## Pd–Hf pair (neutral atoms, isolated), ΔE = E_pair − ΣE_atom, lowest electronic state identified
scalar-relativistic MP2 results
remark: not checked against measurements; lacks spin-orbit coupling, which matters here; far from CCSD(T), as second order isn't enough
interaction energy (1.5 Å apart): 15.46 eV
interaction energy (1.6 Å apart): 7.426 eV
interaction energy (1.8 Å apart): -0.607 eV